Computed values

formula & space group & case & functional & remark & result \\
\hline
theta-aluminum(III) oxide & - & ε$_{biax}$ = +2% in the (001) plane & rigid-ion Morse (force field) & - & energy relative to the unstrained cell 7.991 meV/atom; mean in-plane stress, positive in tension 7.248 GPa \\
TaNbAsP & Cm & uniaxial strain ε = +1.2% along [010] & SevenNet-l3i5 (machine-learned potential) & - & energy relative to the unstrained cell 1.424 meV/atom; uniaxial stress, positive in tension 2.244 GPa \\
Al$_2$GaP$_2$As & P3m1 & biaxially strained by +3% in the (10$\bar{1}$0) plane, cell otherwise fixed & PET-OMAD-S (machine-learned potential) & - & energy relative to the unstrained cell 20.46 meV/atom; mean in-plane stress, positive in tension 4.857 GPa \\
CuAu-type GaInAs$_2$ & - & ε$_{biax}$ = -1% in the (001) plane & PET-OMat-S (machine-learned potential) & - & energy relative to the unstrained cell 1.333 meV/atom; mean in-plane stress, positive in tension -0.813 GPa \\
SnPtS4 & P2/m & -1% biaxial strain in the (100) plane & r²SCAN+rVV10 & doubtful: it includes the strain energy of another functional's geometry & energy relative to the unstrained cell 0.241 meV/atom \\
In2GeSiO7 & Cm & +2% biaxial strain in the (010) plane, other dimensions held & SevenNet-l3i5 (machine-learned potential) & - & energy relative to the unstrained cell 9.578 meV/atom; mean in-plane stress, positive in tension 5.746 GPa \\
PtNiO$_4$ & C2/m & ε$_{biax}$ = -2% in the (100) plane & rev-vdW-DF2 & - & energy relative to the unstrained cell 10.92 meV/atom; mean in-plane stress, positive in tension -8.204 GPa \\
InB2AlP4 & Amm2 & +2% uniaxial strain along [001] & PET-MAD-S 1.6+D3(BJ) (machine-learned potential) & - & energy relative to the unstrained cell 3.880 meV/atom; uniaxial stress, positive in tension 3.762 GPa \\
Al6N5P & P3m1 & -2% biaxial strain in the (0001) plane & r²SCAN & doubtful & energy relative to the unstrained cell 9.731 meV/atom \\
MnFeNi$_6$ & P4/mmm & biaxially strained by +1.5% in the (100) plane, cell otherwise fixed & PET-OMat-S (machine-learned potential) & - & energy relative to the unstrained cell 5.929 meV/atom; mean in-plane stress, positive in tension 5.535 GPa \\
CsCl-type PdIn & - & uniaxial strain ε = -2% along [110] & MACE-MPA-0 (machine-learned potential) & - & energy relative to the unstrained cell 1.340 meV/atom; uniaxial stress, positive in tension -1.187 GPa \\
hafnium pentatelluride & Cmcm & biaxially strained by +2% in the (010) plane, cell otherwise fixed & SevenNet-0+D3(BJ) (machine-learned potential) & - & energy relative to the unstrained cell 6.011 meV/atom; mean in-plane stress, positive in tension 1.424 GPa \\
MgPbO$_2$ & P4/nmm & uniaxial strain ε = -1.6% along [001] & GGA-PBEsol & - & energy relative to the unstrained cell 0.625 meV/atom; uniaxial stress, positive in tension -0.401 GPa \\
monoclinic barium bismuth oxide & C2/m & +4.5% [010]/[001] shear strain & GGA-PBEsol & - & energy relative to the unstrained cell 4.167 meV/atom; shear stress 2.009 GPa \\
HgZnTe$_2$ & R3m & ε$_{biax}$ = +1.2% in the (11$\bar{2}$0) plane & GGA-PBE & - & energy relative to the unstrained cell 1.909 meV/atom; mean in-plane stress, positive in tension 0.811 GPa \\
TaMoTe4 & - & sheet, +3% biaxial strain in its plane & PET-MAD-S 1.6 (machine-learned potential) & - & energy relative to the unstrained cell 18.44 meV/atom; mean in-plane stress, positive in tension 2.528 N/m \\
Hf2ZrTiN4 & Cm & -1.6% biaxial strain in the (001) plane & PET-OMat-S (machine-learned potential) & - & energy relative to the unstrained cell 9.041 meV/atom; mean in-plane stress, positive in tension -8.195 GPa \\
TaW$_7$ & C2/m & ε$_{biax}$ = -0.75% in the (001) plane & PET-MAD-S 1.6 (machine-learned potential) & - & energy relative to the unstrained cell 2.175 meV/atom; mean in-plane stress, positive in tension -2.963 GPa \\
LiBaAs & P$\bar{6}$m2 & biaxially strained by +2.4% in the (0001) plane, cell otherwise fixed & GGA-PBEsol & - & energy relative to the unstrained cell 8.903 meV/atom; mean in-plane stress, positive in tension 2.175 GPa \\
HfSnO$_4$ & Cmmm & ε$_{biax}$ = +1% in the (001) plane & GGA-PBE & - & energy relative to the unstrained cell 2.316 meV/atom; mean in-plane stress, positive in tension 3.160 GPa \\
Li$_2$TaNbO$_6$ & R3 & +1.5% [11$\bar{2}$0]/[0001] shear strain & PET-MAD-S 1.6 (machine-learned potential) & - & energy relative to the unstrained cell 0.459 meV/atom; shear stress 0.996 GPa \\
PdAu$_3$ & I4/mmm & +1.5% strain along the [001] axis, no transverse cell relaxation & EAM (force field) & - & energy relative to the unstrained cell 2.141 meV/atom; uniaxial stress, positive in tension 2.741 GPa \\
AgAl & R$\bar{3}$m & ε$_{biax}$ = +1.2% in the (0001) plane & EAM (force field) & doubtful: it relaxed to a cell whose proportions differ from the given one's by over 8% & energy relative to the unstrained cell 2.394 meV/atom; mean in-plane stress, positive in tension 1.837 GPa \\
WMoN$_2$ & P3m1 & ε$_{biax}$ = -3% in the (0001) plane & PET-OMat-S (machine-learned potential) & - & energy relative to the unstrained cell 45.99 meV/atom; mean in-plane stress, positive in tension -25.23 GPa \\
MgZn & P6$_3$/mmc & +2.4% strain along the [0001] axis, no transverse cell relaxation & MACE-MPA-0 (machine-learned potential) & - & energy relative to the unstrained cell 1.935 meV/atom; uniaxial stress, positive in tension 1.373 GPa \\
In$_2$GaAl$_2$Sb$_5$ & R3m & uniaxial strain ε = +0.5% along [1$\bar{1}$00] & GGA-PBE & - & energy relative to the unstrained cell 0.127 meV/atom; uniaxial stress, positive in tension 0.283 GPa \\
A15 trivanadium silicide & Pm$\bar{3}$n & biaxially strained by +1% in the (111) plane, cell otherwise fixed & PET-MAD-S 1.6 (machine-learned potential) & - & energy relative to the unstrained cell 3.215 meV/atom; mean in-plane stress, positive in tension 3.987 GPa \\
WSiC$_2$ & P6$_3$mc & ε$_{biax}$ = -3% in the (11$\bar{2}$0) plane & PET-OMat-S (machine-learned potential) & - & energy relative to the unstrained cell 27.68 meV/atom; mean in-plane stress, positive in tension -12.62 GPa \\
barium aluminum tantalate & P4/mmm & +5.4% [100]/[001] shear strain & GGA-PBE & - & energy relative to the unstrained cell 14.20 meV/atom; shear stress 6.413 GPa \\
zinc metasilicate & Imm2 & ε$_{biax}$ = +2.4% in the (100) plane & MACE-MPA-0 (machine-learned potential) & - & energy relative to the unstrained cell 12.33 meV/atom; mean in-plane stress, positive in tension 8.452 GPa \\
Zr2TiGeO8 & Cm & -2.4% biaxial strain in the (010) plane & GGA-PBEsol & - & energy relative to the unstrained cell 16.84 meV/atom; mean in-plane stress, positive in tension -8.715 GPa \\
CsRbTeI$_6$ & F$\bar{4}$3m & uniaxial strain ε = +1.5% along [001] & GGA-PBE & - & energy relative to the unstrained cell 0.238 meV/atom; uniaxial stress, positive in tension 0.116 GPa \\